Calculated properties

When the Cu(110) surface carrying 8.4 adsorbed iodine atoms per nm², with no termination before adsorption (0.72 nm² cell) is calculated with r²SCAN+rVV10 (remark: a rebuilt layer, which a real surface needn't reach; from a provisional projection), the pre-modification mean ICOHP of the Cu-Cu back bonds that survive, at surface Cu that becomes bonded to 1 added I is -0.87 eV and the final-state average ICOHP of the unbroken back bonds to Cu of surface Cu atoms having 1 added I neighbors is -0.85 eV.